Calculated properties

Q: What does HSE06//r2SCAN+rVV10 give for the reaction O(surface) + F2(g) → 2 F(surface) + 1/2 O2(g) on α-quartz SiO2(0001) slab with 9.7 F per nm², in which 2.1 O per nm² had each been exchanged for 2 F (surface unit cell of 1.44 nm²) (remark: not checked against measurements)?
A: The average ΔE of reaction over the coverage range from zero to the present coverage is -3.87 eV.

Task: estimate the r²SCAN result for Si_{Hf}-H_{i} in hafnium silicate (HfSiO4) in I41/amd (in the q = -1 charge state) (remark: such values missed their lab check, which had only other elements).
Answer: Hf 4f binding energy shift relative to defect-free bulk in the initial-state approximation (single atom 3.6 Å from the defect centre) -0.79 eV and Hf 4f binding energy shift relative to defect-free bulk in the initial-state approximation (single atom 3.7 Å from the defect centre) 0.13 eV

Task: estimate the r2SCAN with semicore states result for an O atom (bonded to 1 In, 1 Ga and 1 Zn at 1.81 to 2.18 Å) in In-Ga-Zn oxide (amorphous, 3:2:1 metal atomic ratio) (defect-free quenched configuration #3) (remark: such values missed their lab check; a learned potential made the glass).
Answer: C_Q(¹⁷O) 2.63 MHz

Task: estimate the r2SCAN+rVV10 result for a surface Ir atom (bonded to 9 Ir, and to F of the adsorbate; 1.3 Å below the adsorbate-free surface's top heavy atom) beside intact adsorbed CF3 on Ir(111) with one fcc-bound O atom per four top-layer Ir atoms (2×2 periodicity) (θ = 0.98 nm⁻²) (remark: a bond of the surface opens).
Answer: smallest bond length d(Ir–Ir) 2.66 Å, longest Ir-Ir bond distance 2.75 Å and bond length between surface Ir and adsorbate F 2.34 Å

Task: estimate the RPBE result for S-for-Ni substitution at the coincidence-site-lattice interface of NiSi2(111) and 3C-SiC(111), both Si-terminated (solute coverage 1 atom per 1.13 nm², 9:13 coincidence cell, 13.9° rotation, SiC strained 2.9% and 2.9%) (remark: the same calculation in r2SCAN missed its lab check; an idealized interface, with no sites tried inside the SiC; the conductor would break within itself first).
Answer: Rice-Wang change in cleavage work per impurity atom (negative when embrittling), impurity left on the NiSi2 side of the cleaved interface -1.33 eV

Task: estimate the r²SCAN result for the (10-11)[1-210] symmetric tilt grain boundary in hcp Ru (pulled along its normal at 0 K with the lateral lattice held, 28-site bicrystal 2.7 Å across at its narrowest with boundaries 14 Å apart, 450 eV cutoff, strain counted from the clean bicrystal's length, tension positive) (remark: not fully relaxed).
Answer: normal stress under 14.25% tensile strain 24.1 GPa and normal stress under 15% tensile strain 27.1 GPa

Task: estimate the DFT-LDA result for polar orthorhombic (Pca21) HfO2 with Si on 3.12% of the cation sites and Ce on 3.12% of the cation sites (stress-free, one quasi-random Hf30SiCeO64 cell, single domain, axis 1 the long one and 3 along the polarization as counted from fluorite) (remark: not checked against measurements).
Answer: C44 89 GPa, C55 88 GPa and C66 129 GPa

Q: What does PBEsol on r2SCAN geometries give for a Rh_{Hf} center in hafnium carbide (HfC) in Fm-3m (chemical potentials bounded by the elemental phases or spontaneous vacancy formation, competing compounds not considered) (remark: not checked against measurements)?
A: The solution energy of Rh under Hf-rich conditions, relative to bulk Rh is 3.69 eV and the solution energy of Rh under C-rich conditions, relative to bulk Rh is 2.47 eV.